* In-Zn-O in the amorphous phase (In:Zn at. ratio 1:2), O atom (bonded to 1 In and 2 Zn; to 1 In and 3 Zn without the defect; 3.88 Å from the defect) at interstitial H (charge +1; as a hydroxyl; nearest metals Zn at 2.4 Å, Zn at 2.5 Å, Zn at 2.5 Å, In at 2.6 Å and Zn at 2.6 Å): HSE06 on r²SCAN geometries (remark: such values missed their lab check; a learned potential made the glass) ¹⁷O quadrupolar coupling constant C_Q 3.99 MHz
* In-Ga-O in the amorphous phase (In:Ga at. ratio 1:2), O atom (neighbours Ga at 1.85 Å (which has 4 O), Ga at 1.90 Å (5 O), In at 2.11 Å (5 O); 2.6 Å from the defect) at an O vacancy (charge +2; the missing O was bonded to 3 Ga; nearest metals Ga at 1.8 Å, Ga at 2.1 Å, Ga at 2.8 Å, In at 3.1 Å and Ga at 3.5 Å): LAK on r²SCAN geometries (remark: such values missed their lab check; a learned potential made the glass) ¹⁷O quadrupolar coupling constant C_Q 5.57 MHz, quadrupole asymmetry parameter η 0.13
* amorphous mixed oxide of indium, gallium and zinc in the atomic proportions 2:1:3, O atom (bonded to 2 In and 1 Zn at 1.98 to 2.12 Å), defect-free, melt-quenched sample 3: LAK on r²SCAN geometries (remark: such values missed their lab check; a learned potential made the glass) ¹⁷O quadrupolar coupling constant C_Q 4.63 MHz
* In-Ga-O in the amorphous phase (In:Ga at. ratio 1:1), O atom (bonded to 2 In and 1 Ga; to 3 In and 1 Ga without the defect; 2.86 Å from the defect) at interstitial H (charge -1; as a hydroxyl; nearest metals Ga at 2.5 Å, In at 2.5 Å, In at 2.7 Å, In at 2.7 Å and In at 2.8 Å): HSE06 on r²SCAN geometries (remark: such values missed their lab check; a learned potential made the glass; it may ionize in a larger cell; metals trap two of the electrons, and in HSE06 such forms are almost never as stable as charge +1; includes a lasting rearrangement of the glass) ¹⁷O quadrupolar coupling constant C_Q -3.47 MHz
* In-Ga-O in the amorphous phase (In:Ga at. ratio 1:5), O atom (bonded to 1 In and 2 Ga; 2.47 Å from the defect) at an O vacancy (charge +2; the missing O was bonded to 1 In and 2 Ga; nearest metals In at 2.3 Å, Ga at 2.5 Å, Ga at 2.9 Å, Ga at 3.1 Å and Ga at 3.3 Å): r2SCAN meta-GGA (remark: such values missed their lab check; a learned potential made the glass; includes a lasting rearrangement of the glass) ¹⁷O quadrupolar coupling constant C_Q 6.32 MHz, quadrupole asymmetry parameter η 0.44
* amorphous mixed oxide of indium, gallium and zinc in the atomic proportions 3:1:1, O atom (bonded to 3 In and 1 Zn at 2.00 to 2.28 Å), defect-free, melt-quenched sample 5: r²SCAN with semicore states (remark: such values missed their lab check; a learned potential made the glass) ¹⁷O quadrupolar coupling constant C_Q -1.42 MHz
* In-Zn-O in the amorphous phase (In:Zn at. ratio 5:1), O atom (bonded to 2 In and 2 Zn; 3.30 Å from the defect) at an O vacancy holding one H (charge +1; as H on metal; the missing O was bonded to 2 In and 2 Zn; nearest metals Zn at 1.9 Å, In at 2.2 Å, In at 2.3 Å, Zn at 2.7 Å and In at 3.8 Å): r2SCAN meta-GGA (remark: such values missed their lab check; a learned potential made the glass) ¹⁷O quadrupolar coupling constant C_Q 1.25 MHz, quadrupole asymmetry parameter η 0.81
* Ga-Zn-O in the amorphous phase (Ga:Zn at. ratio 5:1), O atom (bonded to 2 Ga and 1 Zn; 3.27 Å from the defect) at an O vacancy (charge +2; the missing O was bonded to 3 Ga; nearest metals Ga at 2.6 Å, Ga at 2.7 Å, Ga at 2.8 Å, Ga at 3.0 Å and Ga at 3.4 Å): r2SCAN meta-GGA (remark: such values missed their lab check; a learned potential made the glass; the sign means little, as η is near 1) ¹⁷O quadrupolar coupling constant C_Q -5.54 MHz, quadrupole asymmetry parameter η 0.98
* In-Zn-O in the amorphous phase (In:Zn at. ratio 2:1), O atom (bonded to 2 In and 2 Zn; 3.28 Å from the defect) at an O vacancy holding one H (charge +1; as H on metal; the missing O was bonded to 4 In; nearest metals In at 1.9 Å, In at 2.4 Å, In at 2.4 Å, In at 2.8 Å and Zn at 3.5 Å): HSE06 on r²SCAN geometries (remark: such values missed their lab check; a learned potential made the glass) ¹⁷O quadrupolar coupling constant C_Q 1.55 MHz
* amorphous mixed oxide of indium, gallium and zinc in the atomic proportions 3:2:1, O atom (bonded to 1 In, 1 Ga and 1 Zn at 1.84 to 2.15 Å), defect-free, melt-quenched sample 7: r²SCAN with semicore states (remark: such values missed their lab check; a learned potential made the glass) ¹⁷O quadrupolar coupling constant C_Q 4.02 MHz
* amorphous In-Ga oxide (In:Ga = 2:1), O atom (bonded to 3 In and 1 Ga; 2.63 Å from the defect) at interstitial H (charge -1; as H on metal; nearest metals Ga at 1.7 Å, In at 2.2 Å, In at 2.8 Å, Ga at 2.9 Å and Ga at 3.1 Å): HSE06 on r²SCAN geometries (remark: such values missed their lab check; a learned potential made the glass; the structure isn't a minimum in HSE06; usually not the lowest form at this charge) ¹⁷O quadrupolar coupling constant C_Q 3.01 MHz
* amorphous mixed oxide of indium, gallium and zinc in the atomic proportions 1:3:6, O atom (bonded to 1 In, 2 Ga and 1 Zn at 1.84 to 2.19 Å), defect-free, melt-quenched sample 6: LAK on r²SCAN geometries (remark: such values missed their lab check; a learned potential made the glass) ¹⁷O quadrupolar coupling constant C_Q 2.64 MHz